Simulation summary

Calculations on an O atom (bonded to 2 In and 1 Zn; 3.07 Å from the defect) at an O vacancy (charge 0; the missing O was bonded to 3 In and 1 Ga; nearest metals In at 1.7 Å, Ga at 1.8 Å, In at 2.4 Å, In at 2.6 Å and Zn at 3.3 Å) in low-density amorphous structure of InGaZnO4 at 5.53 grams per cubic centimetre with r2SCAN (remark: not checked against measurements; a learned potential made the glass; with the core hole its sign may differ) yield an O 1s binding energy shift without final-state effects, relative to the O average in the defect-free film of -0.37 eV and an initial-state oxygen 1s core-electron binding energy minus that of the same atom without the defect of -0.10 eV.